Simulation summary

Hf5Ge3 on CdSe(000-1) was studied in r2SCAN with HSE06 band edges (remark: this method failed its lab check), where its Φ$_{Bn}$ equals -0.42 eV and its Φ$_{Bp}$ equals 1.83 eV.
Within r2SCAN+rVV10 with HSE06 band edges, GdAlO$_{3}$ (100) (Pnma) on a ZnAl$_{2}$S$_{4}$ (110) (Fd$\bar{3}$m) substrate (remark: 4f levels left out) is found to have a barrier height for holes going from GdAlO$_{3}$ to ZnAl$_{2}$S$_{4}$ of -0.47 eV and a barrier height for electrons going from ZnAl$_{2}$S$_{4}$ to GdAlO$_{3}$ of 2.95 eV.
CuInSe$_{2}$ (110) (I$\bar{4}$2d) on an InGaP$_{2}$ (100) (P$\bar{4}$m2) [zincblende (110)] substrate was studied in r2SCAN+rVV10 with HSE06 band edges (remark: not checked against measurements), where its barrier height for holes going from CuInSe$_{2}$ to InGaP$_{2}$ equals 0.12 eV and its barrier height for electrons going from InGaP$_{2}$ to CuInSe$_{2}$ equals -0.92 eV.
a crystalline HfTa/a-HfO$_{2}$ gate stack, with 2 O/nm² at the interface was studied in r2SCAN with HSE06 band edges (remark: a learned potential made the glass; doubtful), where its Φ$_{Bp}$ equals 4.302 eV.